Simulation summary

Crystal & Symmetry & Method & Result \\
\hline
NaCaTa₂O₆ & Cmmm & r²SCAN+rVV10, for the best-conducting or the mean polarisation & lowest plasmon energy (best-conducting or mean polarization) 2.17 eV \\
CoNiCuAl₃ & P2/m & GGA-PBE & cell volume per atom 14 Å³/atom \\
Rb₂HfF₆ & P3̄m1 & r²SCAN+rVV10 & formation energy per atom -3.7 eV per atom \\
MgIr2B2 & P4/nmm & r²SCAN & mass per unit volume 11.70 g cm⁻³; formation energy with respect to competing phases 123 meV per atom; crystal binding energy relative to isolated atoms 6.04 eV per atom; density of states at the Fermi level 0.21 per eV per atom \\
NaAl₂Ge & P4/nmm & r²SCAN & formation energy per atom -0.2 eV per atom \\
Lu₂(CN₂)Br₄ & C2/m & r²SCAN+D4 & cell volume per atom 26 Å³/atom \\
MnAs₂ & I2₁2₁2₁ & r²SCAN+rVV10 & formation energy per atom -0.1 eV per atom \\
K₃SbSe₄ & I4̄3m & r²SCAN+rVV10 & low-frequency dielectric constant 8 \\